Simulation summary

SrCaSn2O6 [Pmma, No. 51] (Pmma order with 33% unlike pairs) was studied in LDA, where its calculated band gap equals 2.32 eV.
Within PBEsol, InGa2P3 [Cm] (+2.25% uniaxial strain along [100], other dimensions held) is found to have an electron effective mass of 0.09 electron masses.
Within PBEsol, dyscrasite (Ag3Sb) [Pmm2, No. 25] is found to have a density of states within about 0.2 eV of the Fermi level of 0.275 states/eV per atom and a mean Fermi velocity of 9.301 10⁵ m/s.
CrHfF6 [Fm-3m, No. 225] was studied in PBEsol, where its magnetic moment equals 0.50 μB per atom.
NaPSe2 [C2/m, No. 12] was studied in PBE, where its formation energy equals -0.49 eV per atom.
TaMn [Cmmm] was studied in rSCAN, where its magnetic moment equals 0.87 μB per atom.
Within PBE, BaSc2HfO6 [R32, No. 155] is found to have a volume of 13.6 Å³ per atom.
Within r2SCAN, CoSb6Te2 [P-62m, No. 189] (on the lattice of CoAs6Te2) (remark: doubtful) is found to have a density of states at the Fermi level of 0.693 states/eV per atom.
Within PBEsol, Cu5FeSe6 [P3m1, No. 156] (+3% biaxial strain in the (0001) plane) (remark: doubtful) is found to have an energy relative to the unstrained cell of 9.823 meV/atom.
Within PBE, Si (silicon) [Ia-3, No. 206] is found to have a shear modulus (Hill average) of 66.18 GPa, a Young's modulus (Hill average) of 157.7 GPa, an energy relative to the diamond structure of 158.0 meV/atom, a Poisson's ratio (Hill average) of 0.192, a Vickers hardness (empirical estimate) of 9.993 GPa and a longitudinal speed of sound in a polycrystal of 8.283 km/s. In experiments on Si (Fd-3m), the shear modulus is 66.6 GPa (isotropic aggregate from single-crystal data), the Poisson's ratio is 0.22 (polycrystal, polysilicon), the microindentation hardness is 11.27 GPa and the longitudinal speed of sound is 8.99 km/s (single crystal). In experiments on Si (phase not stated), the Young's modulus is 170 GPa (polycrystal, 298 K, polysilicon, uncertainty 10 GPa).
NbSi3C2Ge2 [Amm2] was studied in PBEsol, where its formation energy equals 0.29 eV per atom.
TeCrO6 [Amm2, No. 38] (on the lattice of WCrO6) was studied in rev-vdW-DF2 (remark: doubtful), where its density of states within about 0.2 eV of the Fermi level equals 0.178 states/eV per atom.
Within r2SCAN, TaSbSe5 [I4mm, No. 107] (remark: doubtful: it includes the strain energy of another functional's geometry) is found to have a formation energy of 0.03 eV per atom.
MgCd2Se3 [P21] (+1% uniaxial strain along [010]) was studied in vdW-DF, where its hole mass (harmonic mean over directions) equals 0.371 m_e.
ZnSe (zinc(II) selenide) [P63mc, No. 186] (on the lattice of ZnS) was studied in PBE, where its shear modulus (Hill average) equals 22.36 GPa, its Young's modulus (Hill average) equals 62.76 GPa, its elastic constant C11 equals 138.3 GPa, its elastic constant C12 equals 99.05 GPa and its elastic constant C13 equals 83.20 GPa. As measured, unstrained ZnSe (F-43m) has a shear modulus of 29 GPa (polycrystal, 298 K) and a Young's modulus of 70.3 GPa.
An isolated sheet of ordered Sb2Se1.5Te1.5 was studied in revTPSS (remark: doubtful), where its electron affinity equals 4.41 eV.
Within LDA, Ti2NbCN2 [Imm2, No. 44] is found to have a calculated band gap of 0.00 eV.
AlInGa2S6 [R3] (+2.4% biaxial strain in the (0001) plane) was studied in r2SCANh, where its calculated band gap equals 1.81 eV.
Within r2SCAN, willemite-II silicon nitride (remark: doubtful: it includes the strain energy of another functional's geometry) is found to have an energy relative to the P31c structure of 95.08 meV/atom.
alpha-germanium monotelluride [R3m, No. 160] was studied in LDA, where its calculated smallest direct gap equals 0.444 eV.
MgSnO2 [P4mm] (at 2 GPa) was studied in PET-OMat-S+D3(BJ) (machine-learned potential), where its volume equals 15.6 Å³ per atom.
Co2CuAl2 [R-3m, No. 166] (-1.2% biaxial strain in the (0001) plane) was studied in EAM (force field), where its energy relative to the unstrained cell equals 1.896 meV/atom and its mean in-plane stress, positive in tension equals -2.030 GPa.
An isolated sheet of MoTe2 (molybdenum ditelluride) (-0.8% uniaxial strain in its plane, at right angles to a shortest lattice vector) was studied in CHGNet 0.3.0+D3(BJ) (machine-learned potential), where its energy relative to the unstrained cell equals 0.401 meV/atom and its uniaxial stress, positive in tension equals -0.461 N/m.
sphalerite-type cadmium selenide (on the lattice of CdS) was studied in PBEsol (remark: doubtful), where its static dielectric constant equals 10.6. In experiments on unstrained CdSe (hexagonal, P63mc), the static permittivity is 10.6 (298 K).